formula & system & functional & remark & result \\
\hline
gaseous Sn(vinyl)3 & name: trivinyltin & ωB97X-D3(BJ) & - & zero-point vibrational energy 3.425 eV \\
gaseous Pb(OH)2⁺ & doublet, cation of: dihydroxolead & ωB97X-D3(BJ) & - & zero-point vibrational energy 0.667 eV; min. harmonic vib. freq. 240 1/cm; ω$_{max}$ (harmonic) 3799 1/cm \\
gaseous Ru(CNMe) & name: (methyl isocyanide)ruthenium & ωB97X-D3(BJ) & - & zero-point vibrational energy 1.265 eV; ω$_{max}$ (harmonic) 3125 1/cm \\
gaseous SbClBr⁺ & singlet, cation of: bromochloroantimony & ωB97X-D3(BJ) & - & zero-point vibrational energy 0.056 eV \\
gaseous AlH2(NH2)⁻ & doublet, anion of: amidodihydridoaluminium & ωB97X-D3(BJ) & the ion is at best metastable & zero-point vibrational energy 0.990 eV; min. harmonic vib. freq. 184 1/cm; ω$_{max}$ (harmonic) 3628 1/cm \\
gaseous i-C3F7 & name: heptafluoroisopropyl radical & ωB97X-D3(BJ) & - & zero-point vibrational energy 1.008 eV \\
gaseous SnH2Me2 & name: dihydridodimethyltin & ωB97X-D3(BJ) & - & zero-point vibrational energy 2.349 eV \\
gaseous CdI & name: cadmium monoiodide & ωB97X-D3(BJ) & - & zero-point vibrational energy 0.012 eV; vibrational wavenumber in the harmonic approximation 192 1/cm \\